DFT results

the magnesium zinc oxide MgZn2O3 (No. 36) (uniaxial strain ∥ [010]: +0.8%) was studied in PET-OMat-S (machine-learned potential), where its E(ε) − E(0) equals 0.319 meV atom⁻¹ and its uniaxial stress σ (positive in tension) equals 1.020 GPa.

strontium aluminum niobate (Sr2AlNbO6) (No. 123) (+1.6% (001) biaxial strain, out-of-plane dimension fixed) was studied in CHGNet 0.3.0+D3(BJ) (machine-learned potential), where its E(ε) − E(0) equals 8.268 meV atom⁻¹ and its ⟨σ∥⟩ (tension positive) equals 6.516 GPa.

Within PET-OMAD-S (machine-learned potential), GeSi3O8 (No. 5) (biaxial ε∥ = +2.4%, (001) plane) is found to have an E(ε) − E(0) of 2.547 meV atom⁻¹ and a ⟨σ∥⟩ (tension positive) of 1.111 GPa.

Within optB88-vdW, Ge5Si (No. 44) (biaxial ε∥ = +1%, (001) plane) is found to have an E(ε) − E(0) of 1.568 meV atom⁻¹ and a ⟨σ∥⟩ (tension positive) of 1.104 GPa.

Within DFT-PBE, gallium nitride (GaN) (+3.6% (0001) biaxial strain, out-of-plane dimension fixed) is found to have an E(ε) − E(0) of 37.28 meV atom⁻¹ and a ⟨σ∥⟩ (tension positive) of 13.09 GPa.

Within DFT-PBE, a 2D sheet of CdSiSeTe2 (uniaxially strained in-plane by -0.5%, normal to a shortest lattice vector) is found to have an E(ε) − E(0) of 0.028 meV atom⁻¹ and an in-plane uniaxial stress (+ tensile, − compressive) of -0.170 N/m.

Within PET-MAD-S 1.6 (machine-learned potential), HfTa4C5 (C2/m) (-2.4% uniaxial strain along [010]) is found to have an E(ε) − E(0) of 6.435 meV atom⁻¹ and a uniaxial stress σ (positive in tension) of -7.441 GPa.

Within vdW-DF-C09, WMoS2Se2 (No. 156) (+1.5% (0001) biaxial strain, out-of-plane dimension fixed) (remark: doubtful: it includes the strain energy of another functional's geometry) is found to have an E(ε) − E(0) of 2.176 meV atom⁻¹.

the cadmium zinc selenide CdZn2Se3 (No. 156) (uniaxial strain ∥ [11-20]: +0.5%) was studied in Stillinger-Weber (force field), where its E(ε) − E(0) equals 0.171 meV atom⁻¹ and its uniaxial stress σ (positive in tension) equals 0.448 GPa.

Within rigid-ion Morse (force field), Mg3ZnO4 (P3m1) (+3% biaxial strain in the (11-20) plane) is found to have an E(ε) − E(0) of 9.439 meV atom⁻¹ and a ⟨σ∥⟩ (tension positive) of 4.520 GPa.

A 2D sheet of GeBi2Te4 (biaxially strained in plane by +1%) was studied in PET-OMat-S (machine-learned potential), where its E(ε) − E(0) equals 1.067 meV atom⁻¹ and its avg. in-plane σ2D (tension > 0) equals 0.719 N/m.

Within PET-OMat-S (machine-learned potential), Zn2SSe (No. 115) (uniaxial strain ∥ [001]: -1.2%) is found to have an E(ε) − E(0) of 0.536 meV atom⁻¹ and a uniaxial stress σ (positive in tension) of -0.638 GPa.

Within DFT-PBE, calcium oxide (CaO) (biaxial ε∥ = +2%, (001) plane) is found to have an E(ε) − E(0) of 6.973 meV atom⁻¹ and a ⟨σ∥⟩ (tension positive) of 3.980 GPa.

CrN (I4/mmm) (+2.4% biaxial strain in the (001) plane) was studied in MACE-MPA-0 (machine-learned potential), where its E(ε) − E(0) equals 8.917 meV atom⁻¹ and its ⟨σ∥⟩ (tension positive) equals 6.349 GPa.

the palladium nickel silicide PdNiSi2 (No. 25) (uniaxial strain ∥ [001]: -2.25%) was studied in PET-OMat-S (machine-learned potential) (remark: doubtful), where its E(ε) − E(0) equals 4.583 meV atom⁻¹ and its uniaxial stress σ (positive in tension) equals -5.398 GPa.

Within DFT-PBEsol, intermetallic CuCoPtNi (No. 47) (+1.5% (100) biaxial strain, out-of-plane dimension fixed) (remark: doubtful: it includes the strain energy of another functional's geometry) is found to have an E(ε) − E(0) of -9.209 meV atom⁻¹.